DFT results

At the r2SCAN on r2SCAN+rVV10 geometries level, a Cl atom (bonded to Mo; one of 2 alike) of intact adsorbed MoO2Cl2 on Si(100)-(2×1), with one F on each dimer atom (coverage 0.85 per nm²) (remark: a bond of the surface opens) shows a Bader charge of Cl (ground state) of -0.44 e.
According to r2SCAN on r2SCAN+rVV10 geometries, a Cl atom (bonded to 3 Co of the surface) of reacted SiHCl3 (split into Cl2Si (on Co), H (on Co) and Cl (on Co)) on pristine Co(0001) (surface concentration Γ = 1.19 nm⁻²) (remark: other products may be lower) has a Bader charge of Cl (ground state) of -0.54 e, a Bader charge of Cl (with the core hole, counting its charge) of -0.04 e and an adsorbate's gain of Bader electrons with the core hole (which overstates the charge transfer) of 0.58.
According to r2SCAN on r2SCAN+rVV10 geometries, a Cl atom (bonded to Ti of the surface) of reacted SiHCl3 (split into Cl2HSi (on Si and Ti) and Cl (on Ti)) on pristine (001) facet of C54-type TiSi₂ (surface concentration Γ = 0.64 nm⁻²) (remark: the thin slab distorts; the surface is metastable, as it has a lower form; other products may be lower) has a Bader charge of Cl (ground state) of -0.66 e, a Bader charge of Cl (with the core hole, counting its charge) of -0.03 e and an adsorbate's gain of Bader electrons with the core hole (which overstates the charge transfer) of 0.45.
According to r2SCAN on r2SCAN+rVV10 geometries, a Cl atom (bonded to Si of the surface) of reacted SiHCl3 (split into Cl2HSi (on Ni and Si) and Cl (on Si)) on bare NiSi(010), in the setting Pnma, whose b is the shortest axis (coverage 0.89 per nm²) (remark: the thin slab distorts; the surface is metastable, as it has a lower form; other products may be lower) has a Bader charge of Cl (ground state) of -0.76 e, a Bader charge of Cl (with the core hole, counting its charge) of -0.09 e and an adsorbate's gain of Bader electrons with the core hole (which overstates the charge transfer) of 0.44.
According to r2SCAN meta-GGA, a N-on-O substitution complexed with a Cl-on-O substitution (N_O–Cl_O) in monoclinic ZrO₂ [P2₁/c] (charge 0, on the O site with 3 Zr at 2.05 to 2.16 Å and the O site with 4 Zr at 2.15 to 2.27 Å, atom: Cl with 5 Zr at 2.44 to 3.29 Å and 9 O at 2.63 to 3.04 Å, part of the defect) has a Bader charge of Cl (ground state) of -0.69 e.
At the r2SCAN on r2SCAN+rVV10 geometries level, a Cl atom (in Cl3Si; bonded to Si, and to Ir of the surface) of reacted SiCl4 (split into Cl3Si (on Ir) and Cl (on Ir)) on pristine Ir(111) (surface concentration Γ = 0.98 nm⁻²) (remark: other products may be lower) shows a Bader charge of Cl (ground state) of -0.62 e, a Bader charge of Cl (with the core hole, counting its charge) of -0.06 e and an adsorbate's gain of Bader electrons with the core hole (which overstates the charge transfer) of 0.69.
According to r2SCAN on r2SCAN+rVV10 geometries, a Cl atom (in ClH2Si; bonded to Si) of the adsorbed product of the step O-H* + SiH2Cl2 → O-SiH2Cl* + HCl on hydroxylated w-ZnO(0001) with a bridging OH coverage of 5.6 nm⁻² (surface concentration Γ = 0.92 nm⁻²) (remark: the slab has an unscreened polarization field; the product may have lower forms) has a Bader charge of Cl (ground state) of -0.79 e, a Bader charge of Cl (with the core hole, counting its charge) of -0.02 e and an adsorbate's gain of Bader electrons with the core hole (which overstates the charge transfer) of 0.16.
According to r2SCAN on r2SCAN+rVV10 geometries, a Cl atom (in Cl3Hf; bonded to Hf; one of 3 alike) of the adsorbed product of the step O-H* + HfCl4 → O-HfCl3* + HCl on fully oxygen-covered TiN(111), with the O adatoms extending the N sublattice and a third of them carrying H (surface concentration Γ = 1.08 nm⁻²) (remark: an idealized termination; the product may have lower forms) has a Bader charge of Cl (ground state) of -0.61 e, a Bader charge of Cl (with the core hole, counting its charge) of 0.06 e, an adsorbate's gain of Bader electrons with the core hole (which overstates the charge transfer) of 0.42 and a range of the initial-state Cl 2p3/2 shifts over the like atoms (highest less lowest) of 0.23 eV.